DFT results

## YScPt4In2 in P-6m2
r²SCAN results
permittivity at 633 nm (ε1): -1.2
permittivity at 633 nm (ε2): 12

## Ba2Au6GeSi in C2/m
r²SCAN results
permittivity at 633 nm (ε1): -6.0
permittivity at 633 nm (ε2): 14

## LaMg2Ru in Cmcm
r²SCAN results
permittivity at 633 nm (ε1): -3.2
permittivity at 633 nm (ε2): 19

## CoNi6Al in P4/mmm
r²SCAN results
permittivity at 633 nm (ε1): -12
permittivity at 633 nm (ε2): 24